{"compound": "Fe2Al3Si", "space_group": "Fd-3m", "system": "In substitutional on Fe (InFe), 1 out of 8", "method": "DFT (PBEsol)", "remark": "doubtful: the average over energy may be far from the value at the Fermi level itself, and can even change the other way", "DOS within ~0.4 eV of EF [states/eV per atom]": 0.539}
{"compound": "FeNb2O6", "space_group": "C2/m", "system": "(010) surface, 3.7 Å film", "method": "DFT (r2SCAN)", "EA [eV]": 3.82}
{"compound": "CoPt2Ni", "space_group": "P4/mmm", "system": "(110)-oriented surface, thickness t = 5.7 Å", "method": "DFT (PBEsol)", "surface energy σ [J/m2]": 2.53}
{"compound": "MgSn4ZnO6", "system": "neutral Sn vacancy (site 1 of 4) in a sheet, 36-atom cell", "method": "HSE03", "remark": "doubtful", "EA [eV]": 4.11}
{"compound": "GaAl7Sb8", "space_group": "Cm", "system": "neutral Sb vacancy defect (VSb) (site 4 of 8), 32-atom cell, chemical potentials of the pure elements", "method": "DFT (LDA)", "remark": "doubtful: it includes the strain energy of another functional's geometry", "energy of formation [eV]": 3.56}
{"compound": "MoMn2Al", "space_group": "Fm-3m", "system": "(110)-oriented surface, thickness t = 4.1 Å", "method": "DFT (LDA)", "remark": "doubtful", "workfunction [eV]": 4.48}
{"compound": "CsReCl6", "space_group": "R-3", "method": "DFT (r2SCAN)", "magnetic moment [Bohr magnetons per atom]": 0.25}
{"compound": "WNi2Cu", "space_group": "P4/mmm", "system": "(110)-oriented surface, thickness t = 7.5 Å", "method": "MS0", "remark": "doubtful: it includes the strain energy of another functional's geometry", "surface energy σ [J/m2]": 2.70}